| compound | symmetry | system | method | remark | result |
|---|---|---|---|---|---|
| Ag2CdSiTe3S | Cm | holes | r²SCAN with spin–orbit coupling | The undoped crystal's own electrons and holes change the coefficient by 10 μV/K or more up to 10¹⁹ per cm³ at 900 K, and the second set's often at heavier doping and lower temperature too. Those values hang on the gap, and on giving electrons and holes the same relaxation time. r2SCAN usually makes a gap too narrow. HSE06 gives these bands a gap of 1.13 eV | thermoelectric power (TEP) at 600 K with doping of 1e+18 per cubic centimetre 600 μV/K; thermoelectric power (TEP) at 600 K with doping of 1e+19 per cubic centimetre 407 μV/K; thermoelectric power (TEP) at 600 K with doping of 1e+20 per cubic centimetre 227 μV/K; thermoelectric power (TEP) at 600 K with doping of 1e+21 per cubic centimetre 92 μV/K |
| Gd2Ti2O7 | Fd-3m | - | r²SCAN | - | highest lattice vibrational frequency 794 cm⁻¹; first moment of the normalized phonon density of states 332 cm⁻¹; Debye temperature θ_D from the average phonon frequency 637 K; maximum phonon gap width Δω_max 85 cm⁻¹; zero-point energy correction 61.8 meV/atom; specific heat c_v at 298 K 0.413 J g⁻¹ K⁻¹ |
| Ca2SnO4 | Pbam | - | r²SCAN | - | frequency ω of the strongest infrared-active mode 345 cm⁻¹; intensity of the strongest IR band 1634 km/mol; sum of infrared (IR) band intensities 4567 km/mol; ω_LO,max 654 cm⁻¹ |
| GeV3O9 | Cc | - | r²SCAN+U and HSE06 | - | frequency ω of the strongest infrared-active mode 853 cm⁻¹; intensity of the strongest IR band 3008 km/mol; sum of infrared (IR) band intensities 18039 km/mol; ω_LO,max 1020 cm⁻¹ |
| Ba(O2)5 | P4/mmm, no. 123 | - | r²SCAN+rVV10 | has imaginary modes | frequency of the most unstable phonon mode -71 cm⁻¹ |
| nickel platinum silicide (Ni7PtSi8) | P-1, no. 2 | - | r²SCAN | - | highest lattice vibrational frequency 434 cm⁻¹; first moment of the normalized phonon density of states 253 cm⁻¹; Debye temperature θ_D from the average phonon frequency 486 K; maximum phonon gap width Δω_max 11 cm⁻¹; zero-point energy correction 47.1 meV/atom; specific heat c_v at 298 K 0.419 J g⁻¹ K⁻¹ |
| silver aluminum telluride (AgAl5Te8) | P-42m, no. 111 | - | HSE06 with spin–orbit coupling | - | undoped Seebeck coefficient α at 900 K (scattering rate ∝ DOS) -573 μV/K |
| vanadium cobalt boride (VCoB3) | Cmcm, no. 63 | - | r²SCAN | - | mean vibrational wavenumber of the V sublattice 301 cm⁻¹; mean vibrational wavenumber of the Co sublattice 255 cm⁻¹; mean vibrational wavenumber of the B sublattice 649 cm⁻¹ |
| KBS2 | R-3c, no. 167 | - | r²SCAN | - | highest lattice vibrational frequency 952 cm⁻¹; first moment of the normalized phonon density of states 308 cm⁻¹; Debye temperature θ_D from the average phonon frequency 592 K; maximum phonon gap width Δω_max 304 cm⁻¹; zero-point energy correction 57.3 meV/atom; specific heat c_v at 298 K 0.699 J g⁻¹ K⁻¹ |
| LaInTeO6 | P-31c, no. 163 | - | HSE06 | - | electronic dielectric constant 3.51; index of refraction 1.87; optical anisotropy Δn 0.078; reflectance R (hν < E_g) 0.093; clamped-ion polarisability 14.1 Å³ per formula unit |
| Zn3TeS2 | Cc, no. 9 | - | r²SCAN | - | powder d_eff 16.0 pm/V; largest nonlinear optical coefficient d with fundamental and second harmonic polarised in the same direction 22.3 pm/V; Miller's delta 0.105 pm/V |
| sodium zinc sulfide (Na6ZnS4) | P63mc, no. 186 | at a temperature of 300 K | r²SCAN | - | ω at 50% κ_ph accumulation 43 cm⁻¹; ω at 90% κ_ph accumulation 137 cm⁻¹ |
| BaMgSiO4 | P63, no. 173 | electrons as charge carriers | r²SCAN with spin–orbit coupling | - | thermoelectric power (TEP) at 300 K with doping of 1e+18 per cubic centimetre -395 μV/K; thermoelectric power (TEP) at 300 K with doping of 1e+19 per cubic centimetre -207 μV/K; thermoelectric power (TEP) at 300 K with doping of 1e+20 per cubic centimetre -71 μV/K |
| orthorhombic Ni4B3 | - | at a temperature of 600 K | r²SCAN | metallic, and in good metals electrons carry most of the heat; the lattice part leaves out scattering by electrons, so may be too high | κ_L along a 3.5 W/(m·K); lattice contribution to the b-axis thermal conductivity 4.8 W/(m·K); κ_L,c 3.9 W/(m·K) |
| stannite Ag2CdSnS4 | - | at a temperature of 300 K | r²SCAN+rVV10 | - | cubic force at classical thermal amplitudes (% of harmonic) 23; percentage contribution of four-phonon processes to the scattering of heat-carrying phonons 42; coherence contribution to lattice thermal conductivity in percent 26 |
| Ni2FeGeO6 | P1, no. 1 | - | r²SCAN+U and HSE06 | signs depend on the cell's orientation | piezoelectric polarisation per unit strain, e21 0.38 C/m²; piezoelectric polarisation per unit strain, e22 -0.79 C/m²; piezoelectric polarisation per unit strain, e23 -0.10 C/m²; piezoelectric polarisation per unit strain, e24 0.59 C/m²; piezoelectric polarisation per unit strain, e25 -0.06 C/m²; piezoelectric polarisation per unit strain, e26 -0.04 C/m² |
| Al2Se2S | Imm2, no. 44 | mobile holes (h⁺) | HSE06 with spin–orbit coupling | - | thermoelectric power (TEP) at 600 K with doping of 1e+18 per cubic centimetre 674 μV/K; thermoelectric power (TEP) at 600 K with doping of 1e+19 per cubic centimetre 475 μV/K; thermoelectric power (TEP) at 600 K with doping of 1e+20 per cubic centimetre 280 μV/K; thermoelectric power (TEP) at 600 K with doping of 1e+21 per cubic centimetre 102 μV/K |
| Ta2GaC MAX phase | P63/mmc | Ta 4f core level, reference: tantalum, in space group 229 | r²SCAN | - | BE relative to E_F 23.04 eV; core-level binding energy shift 1.44 eV; initial-state term of the binding energy shift ΔE_B 1.34 eV; final-state part of the XPS binding energy shift 0.10 eV |
| Er(SeO3)Cl | Pnma | at 600 K | r²SCAN | - | lattice thermal conductivity along the a axis within a single 100 nm grain 0.60 W/(m·K); grain-interior phonon thermal conductivity parallel to b at 100 nm grain size 1.7 W/(m·K); κ_L along c in a single 100 nm grain 1.1 W/(m·K) |
| CoPTe | Pmn21 | - | r²SCAN | - | volume 17 Å³/atom |
| aluminogermanate sodalite Li4Al3Ge3O12Cl | - | - | r²SCAN | signs depend on the cell's orientation | second-order NLO tensor element d14 0.53 pm/V |
| Ca-Pb compound Ca2Pb | Pnma, no. 62 | - | r²SCAN | - | mean vibrational wavenumber of the Ca sublattice 143 cm⁻¹; mean vibrational wavenumber of the Pb sublattice 66 cm⁻¹ |
| neodymium beryllium chromium sulfide (Nd3BeCrS7) | P63, no. 173 | at a temperature of 300 K | r²SCAN | - | cubic force at classical thermal amplitudes (% of harmonic) 18; percentage contribution of four-phonon processes to the scattering of heat-carrying phonons 4; coherence contribution to lattice thermal conductivity in percent 8 |
| blödite-type Na2Zn(SO4)2·4H2O | - | - | r²SCAN | without LO-TO splitting | ω_max(Γ) 3536 cm⁻¹ |
| MnSeO3 | P21/c, no. 14 | - | r²SCAN+U and HSE06 | - | ε(0) 9 |
| Ge3SiO8 | P3221, no. 154 | Ge 3d5/2 core-level photoemission | HSE06 | - | E_B referred to the valence-band maximum (VBM) 28.27 eV |
| Gd2GeI2 | P-3m1, no. 164 | at a temperature of 300 K | r²SCAN+rVV10 | - | κ_L along a 7.3 W/(m·K); lattice contribution to the b-axis thermal conductivity 7.3 W/(m·K); κ_L,c 0.88 W/(m·K) |
| SrNiP2O7 | P21/c, no. 14 | - | r²SCAN+U | - | root-mean-square displacement of Sr along one axis at 0 K 0.041 Å; root-mean-square displacement of Ni along one axis at 0 K 0.041 Å; root-mean-square displacement of P along one axis at 0 K 0.040 Å; root-mean-square displacement of O along one axis at 0 K 0.058 Å |
| GeSe2 | Fdd2, no. 43 | at a temperature of 300 K | r²SCAN+rVV10 | - | cubic force at classical thermal amplitudes (% of harmonic) 18; percentage contribution of four-phonon processes to the scattering of heat-carrying phonons 26; coherence contribution to lattice thermal conductivity in percent 30 |
| ruthenium phosphide (RuP3) | P-1, no. 2 | - | r²SCAN | - | highest lattice vibrational frequency 537 cm⁻¹; first moment of the normalized phonon density of states 325 cm⁻¹; Debye temperature θ_D from the average phonon frequency 623 K; maximum phonon gap width Δω_max 0 cm⁻¹; zero-point energy correction 60.4 meV/atom; specific heat c_v at 298 K 0.415 J g⁻¹ K⁻¹ |
| V3MoS8 | Cm | - | r²SCAN+rVV10 | - | avg. on-site spring constant k of V 258 N/m; avg. on-site spring constant k of Mo 341 N/m; avg. on-site spring constant k of S 172 N/m |
| NbV2O6 | P1 | - | r²SCAN+U | - | specific heat c_v at 298 K 0.565 J g⁻¹ K⁻¹ |